r2SCAN+rVV10 gives demicheleite-(Br) (BiSBr) a lowest zone-center optical phonon frequency of 28 cm-1, a maximum zone-center phonon frequency with LO-TO splitting of 304 cm-1 and an average frequency ω_avg of the polar lattice vibrations of 58 cm-1.

r2SCAN meta-GGA gives hexagonal B1 Rh1 (space group P6_3/mmc) a solar absorptance of a flat surface of 52 %, a plasmonic quality factor −ε_1/ε_2 at 633 nm of 0.00, a reflectivity at 633 nm of 42 % and a visible light transmission (VLT) at 10 nm film thickness of 33 %.

r2SCAN meta-GGA gives hexagonal B3 Ir1 Pt2 (space group P-6m2) an atomic volume of 11.4 Å³ per atom.

r2SCAN+rVV10 gives Mg2HgIn2 (space group I4/mmm) a net magnetization of 0.00 μB per atom.

r2SCAN, for the best-conducting or the mean polarisation predicts that BaZn13 (space group Fm-3c) (remark: above a zero of ε1 at 0.47 eV that is too damped to count) has an energy ħω_pl of the lowest plasma resonance (highest-conductivity or mean polarisation) of 11.14 eV.

r2SCAN meta-GGA predicts that YZn2In (space group Fm-3m) has a density ρ of 6.98 g/cc, an atomisation energy per atom of 2.69 eV per atom and a DOS at E_F of 0.229 per eV per atom.

r2SCAN meta-GGA gives LiPt2Zn (space group P4/mmm) a ΔH_f of -0.60 eV per atom.

r2SCAN+U gives rhombohedral In1 Ni2 O6 Sb1 (space group R3) an atomic volume of 11.1 Å³ per atom.

HSE06 hybrid DFT predicts that orthorhombic Cl1 Cs3 F4 Pd1 (space group Cmcm) has a theoretical E_g^dir of 4.15 eV.

r2SCAN+rVV10 predicts that tetragonal Ba2 Br2 Cr1 S2 (space group I4/mmm) has a hole effective mass in the heaviest direction of 7.54 m_0, a splitting between the top two valence bands at the VBM of 0.31 eV, a minimum energy separation to the next conduction band for states near the CBM of 1.01 eV and a closest approach in energy of the top valence band to the next lower band around the VBM of 0.18 eV.

r2SCAN meta-GGA gives hexagonal Ga1 O3 Tl1 (space group P6_3/mmc) an atomic volume of 12.3 Å³ per atom.

GW (G0W0@r2SCAN) gives orthorhombic H1 K1 O1 (space group Cmc2_1) a theoretical energy gap of 7.27 eV.

r2SCAN meta-GGA predicts that tetragonal C1 N3 Zr4 (space group P4/mmm) has a lowest zone-center optical phonon frequency of 149 cm-1 and a highest zone-centre vibrational wavenumber excluding the longitudinal-optical (LO) shift of 550 cm-1.

derived from HSE06 and from r2SCAN's bands with HSE06's correction to the gap (with spin-orbit coupling) predicts that rhombohedral Cs2 O3 Sn2 (space group R-3m) (temperature: 300, carriers: holes, doping: 19) has a theoretical band-gap energy (incl. SOC) of 1.61 eV.

r2SCAN+rVV10 predicts that monoclinic C3 In2 N6 (space group C2/m) has a lowest zone-center optical phonon frequency of 115 cm-1 and a maximum zone-center phonon frequency with LO-TO splitting of 2262 cm-1.

r2SCAN, intrinsic part, bands filled at 300 K predicts that tetragonal Sb2 Te2 Th1 Y1 (space group P4mm) has a σ_SH (r2SCAN) of -226 ħ/e S/cm and a SHC for spin along the spin-current direction (r2SCAN) of 301 ħ/e S/cm.

r2SCAN meta-GGA gives trigonal Li1 Pt3 Sn2 (space group P-3m1) a smallest principal value of the phonon-limited resistivity tensor at 300 K of 9.21 μΩ·cm.

HSE06 hybrid DFT predicts that orthorhombic O4 Sn1 Zr1 (space group Pnc2) has a theoretical energy gap of 4.85 eV.

r2SCAN+rVV10, at 0 K, by one route predicts that orthorhombic Ag2 Cl1 In1 S2 (space group Cmc2_1) has a spontaneous polarization of 45.9 μC cm⁻².

r2SCAN meta-GGA gives tetragonal Cu2 Li1 S4 Ta1 (space group P-42m) an atomic volume of 22.8 Å³ per atom.

GW (G0W0@r2SCAN) gives defect chalcopyrite CdGa2Te4 (start: r²SCAN) a theoretical energy gap of 2.27 eV.

r2SCAN meta-GGA gives trigonal Cu2 K1 S2 (space group P-3m1) a transport spin polarisation P_t (negative for minority spin) of 0.0 %.

DFT (PBEsol) gives trigonal Li1 S4 Ta2 (space group P-3m1) an ω_ln of 18.2 meV, a clean-limit London penetration depth of 87 nm, an intrinsic coherence length ξ_0 of 472 nm and a λ⟨ω²⟩ of 251 meV².

r2SCAN+rVV10, from the optical spectrum predicts that CdI2-type ZrTe2 has a Drude plasma frequency of 1.66 eV.

G0W0@r2SCAN gives CaBeZnAs2 (space group P3m1) a lowest direct QP gap from one-shot GW starting from r2SCAN of 2.13 eV and a r2SCAN-based G0W0 direct–fundamental gap difference of 0.48 eV.

HSE06+D3 predicts that LiMgGa3As4 (space group P63mc) has a theoretical energy gap of 1.37 eV.

HSE06 hybrid DFT gives Zn(OH)2 (space group P-3m1) a theoretical E_g^dir of 4.90 eV.

r2SCAN meta-GGA predicts that double perovskite Ba2InNbO6 has a ΔH_f of -2.90 eV per atom.

Experimentally, Na1 Sb1 Se2 (Fm-3m) has a band gap of 1.3 eV (298 K, approximate). r2SCAN+rVV10 predicts that monoclinic Na1 Sb1 Se2 (space group Pc) has a theoretical energy gap of 0.65 eV.

DFT (PBEsol) predicts that cubic Laves phase SrPd2 (space group Fd-3m) (wavelength: 633, thickness: 10) has a b* of 13, a C* of 13, a solar absorptance of a flat surface of 44 %, a visible light transmission (VLT) at 10 nm film thickness of 29 %, a width of the spectral range with hyperbolic behavior of 0.00 eV and an absolute reflectance anisotropy between polarizations at 633 nm of 0 points.

r2SCAN meta-GGA gives BaEr2Si3O10 (space group P21/m) an ε(0) of 9.7.

r2SCAN meta-GGA gives rhombohedral La1 N3 W1 (space group R3m) an atomic volume of 13.0 Å³ per atom.